First-principles data

r2SCAN+rVV10 run on (100) facet of LiF, ligand transfer F* + HfCl4 → Cl* + HfFCl3, which hands Cl to a top Li atom (originally bonded to 5 F), 1.18 nm² supercell finished: d_Cl-Li (new bond, product) = 2.37 Å
DFT (r2SCAN) run on zinc-blende gallium phosphide, point defect Ir_{Ga}, overall spin moment 1 μB when the defect charge is +1, 0 μB when it is 0 (remark: the spin is unsure; such barriers missed their lab check, and real ones can be far lower) finished: Marcus barrier for hole capture in charge state 0 = 0.10 eV